Computed values

When the band of the skeletal bend at CH bonded to two C (the 2nd highest in wavenumber of 3 such; one mode per cell) at the reacting site after the step O-H* + SiPh(OMe)3 → O-SiPh(OMe)2* + MeOH on a-SiO₂ surface at a coverage of 4.1 OH/nm² (simulation cell of 1.5 nm²) is calculated with DFT (PBEsol) (remark: not checked against measurements; one small patch, and a learned potential made the glass; the product may have lower forms; rough, from few k-points), the infrared intensity (per cell, summed over both in-plane directions) is 0.5 km/mol.
We ran DFT (PBEsol) on the band of the skeletal bend at N bonded to two C and Si (mixed with the motion of the slab's own bonds; the higher in wavenumber of 2 such; one mode per cell) at the reacting site after the step Hf(NEtMe)4 → Hf(NEtMe)3* + NEtMe* on pristine Si(100) in the p(2×2) asymmetric-dimer structure (simulation cell of 1.2 nm²) (remark: not checked against measurements; the product may have lower forms; less sure, as it couples to atoms that were held) and found that its infrared intensity (per cell, field normal to the surface) is 0.4 km/mol.
We ran DFT (PBEsol) on the band of the As-H stretch of AsH bonded to As and two Ga (4 modes per cell) on GaAs(100)-(2×2), ending in As dimers with one H each (simulation cell of 1.3 nm²) (remark: not checked against measurements) and found that its infrared intensity (per cell, field normal to the surface) is 31 km/mol.
When the band of the bend of OH bonded to three In (the lower in wavenumber of 2 such; 3 modes per cell) at the reacting site before the step O-H* + HfCl4 → O-HfCl3* + HCl on hydroxylated bixbyite In2O3(111), with 3.4 bridging OH per nm² (1.8 nm² cell) is calculated with r2SCAN+rVV10 (remark: not checked against measurements), the infrared intensity (per cell, field normal to the surface) is 5.3 km/mol.
When the band of the symmetric N-C stretch of CH3 bonded to N (mixed with the rock of CH3 bonded to N; one mode per cell) at the reacting site after the step N-H* + SiMe3(NMe2) → N-SiMe2(NMe2)* + CH4 on β-Si₃N₄(0001) with NH₂ and NH coverages of 6.0 and 6.0 nm⁻² (simulation cell of 1.5 nm²) is calculated with r2SCAN+rVV10 (remark: not checked against measurements; the product may have lower forms), the infrared intensity (per cell, field normal to the surface) is 9.5 km/mol.
We ran DFT (PBEsol) on the band of the bend of SiH bonded to two Cl and Si (the lower in wavenumber of 2 such; one mode per cell) at the reacting site after the step SiH2Cl2(g) → SiHCl2* + H* (at the two atoms of one dimer (bare Si and bare Si)) on clean Si0.25Ge0.75(001)-2×1 (simulation cell of 2.5 nm²) (remark: not checked against measurements; the product may have lower forms) and found that its infrared intensity (per cell, field normal to the surface) is 66 km/mol.
When the band of the bend of CH bonded to two C and Ru (the 6th highest in wavenumber of 7 such; 2 modes per cell) at the reacting site after the step aniline → NHPh* + H* (aniline dissociates at a bond to H) on bare (0001)-oriented Ru (simulation cell of 1.0 nm²) is calculated with rev-vdW-DF2 (remark: not checked against measurements; the product may have lower forms), the infrared intensity (per cell, field normal to the surface) is 0.1 km/mol.
We ran rev-vdW-DF2 on the band of the bend of NH bonded to three Al (the 3rd highest in wavenumber of 4 such; one mode per cell) at the reacting site after the step N-H* + SiMe3(NMe2) → N-SiMe3* + HNMe2 on AlN(101̄0) with NH₂ and H coadsorbed one per site on all first-layer Al and N atoms respectively (simulation cell of 0.9 nm²) (remark: not checked against measurements; the product may have lower forms) and found that its infrared intensity (per cell, field normal to the surface) is 2.7 km/mol.
When the band of the antisymmetric Hf-F stretch of F bonded to three Hf (mixed with the Hf-F stretch of F bonded to two Hf; 3 modes per cell) on fluorinated monoclinic HfO2(-111), with 18.3 F per nm² (1.3 nm² cell) is calculated with DFT (PBEsol) (remark: not checked against measurements; rough, from few k-points), the infrared intensity (per cell, summed over both in-plane directions) is 95 km/mol.
When the band of the symmetric C-H stretch of CH3 bonded to N (6 modes per cell) at the reacting site after the step Si-H* + Hf(NMe2)4 → Si-Hf(NMe2)3* + HNMe2 on H:Si₀.₅Ge₀.₅(100)-2×1 with both atoms of every dimer singly H-terminated (simulation cell of 1.2 nm²) is calculated with r2SCAN+rVV10 (remark: not checked against measurements; this method's intensities are noisy on Si and Ge, and weak ones by twofold or more; one random arrangement of the alloy; the product may have lower forms), the infrared intensity (per cell, field normal to the surface) is 68 km/mol.
We ran rev-vdW-DF2 on the band of the Ge-H stretch of GeH bonded to three Ge (3 modes per cell) at the reacting site before the step Ge-H* + MoO2Cl2 → Ge-MoO2Cl* + HCl on Ge(100)-(2×1), with one H on each dimer atom (1.3 nm² cell) (remark: not checked against measurements) and found that its infrared intensity (per cell, field normal to the surface) is 75 km/mol.
We ran r2SCAN+rVV10 on the band of the antisymmetric Ga-F stretch of F bonded to two Ga (mixed with the skeletal bend at Ga bonded to two F and three O; 4 modes per cell) on fluorinated β-Ga2O3(010), with 2.9 terminal F and 8.7 bridging F per nm² (simulation cell of 1.4 nm²) (remark: not checked against measurements; noisy force constants) and found that its infrared intensity (per cell, field normal to the surface) is 63 km/mol.
We ran rev-vdW-DF2 on the band of the twist of SiH2 bonded to two Si (mixed with the wag of SiH2 bonded to two Si; one mode per cell) at the reacting site after the step Si2H6(g) → Si2H5* + H* (at the two atoms of one dimer (bare Si and bare Si)) on clean Si0.75Ge0.25(001)-2×1 (simulation cell of 2.4 nm²) (remark: not checked against measurements; the product may have lower forms) and found that its infrared intensity (per cell, field normal to the surface) is 0.1 km/mol.